At the r2SCAN meta-GGA level, the 193Ir Mössbauer effect in HfNiIr in P6₃/mmc, No. 194 shows a QS(Ir) of -3.62 mm/s, a main component V_zz of the EFG tensor at Ir of -23.5 ×10²¹ V/m² and an EFG asymmetry (Ir) of 0.00.
At the HSE06 hybrid DFT level, H vacancy in Hf(HPO4)2·H2O in P21/c (site 4e at 0.33 0.77 0.33) shows a (0/−) charge transition level above the VBM of 1.51 eV and a (0/−) charge transition level below the CBM of 6.16 eV.